| Compound | Space group | Case | Theory | Remark | Result |
|---|---|---|---|---|---|
| TiMnInC | P63mc | - | HSE03 | - | magnetic moment per atom 0.95 μB/atom |
| orthorhombic GeH$_3$Cl | Cmc2$_1$ | P = 4 GPa | LDA | - | volume 11.6 Å³/atom |
| CdPb3Zn2O6 | Cmm2 | on the lattice of CdSn3Zn2O6 | evGW@r2SCAN | - | computed band gap E$_g$ 1.02 eV |
| orthorhombic CsNa$_2$As | Pmmn | - | PBEsol+D3 | doubtful: the gap is so narrow that the bands may be inverted | CBM effective mass 0.09 m_0 |
| monoclinic C$_2$H$_4$N$_2$Se$_2$ | P2$_1$/c | P = 2 GPa | PET-OMAD-S+D3(BJ) (machine-learned potential) | - | volume 10.9 Å³/atom |
| rhombohedral Ta$_5$Sn$_2$C$_3$ | R$\bar{3}$m | - | PBEsol | - | formation energy per atom -0.47 eV per atom |
| orthorhombic Sc$_3$Sb$_2$Se | Immm | - | LDA | doubtful: it includes the strain energy of another functional's geometry | formation energy per atom -1.23 eV per atom |
| hexagonal Nb$_4$Li$_3$ | P6/mmm | - | r2SCAN+rVV10 | - | formation energy per atom 0.46 eV per atom |
| InGa2TeSe2 | P3m1 | at 2 GPa | HSE06+D3 | - | computed smallest direct gap 0.927 eV |
| rhombohedral CdAlAsTe | R3m | - | SevenNet-l3i5 (machine-learned potential) | without LO-TO splitting | highest Γ-point phonon frequency 281 cm-1 |
| orthorhombic Sc$_3$Hf$_2$NbIr$_6$ | Cmmm | - | HSE06 | - | volume 16.7 Å³/atom |
| rhombohedral TaW$_2$Mo$_3$Co$_7$ | R3m | - | PBEsol | - | volume 12.5 Å³/atom |